## gas-phase ligand exchange MoO2(acac)2 + BH3 → MoH(O)2(acac) + BH2OC(CH3)(CHC(CH3)(O)), acac: acetylacetonate
ωB97X-D3(BJ) results
distance between the Mo and O atoms of the reacting bond in the first reactant: 2.00 Å
Mo–O Mayer bond order in the first reactant (reacting bond): 0.95
Hirshfeld partial charge on the Mo atom of the first reactant: 0.93 e
d(B–H) of the reacting bond in the second reactant: 1.20 Å
Mayer bond order of the reacting B-H bond in the second reactant: 0.98
Hirshfeld charge on B in the second reactant: 0.18 e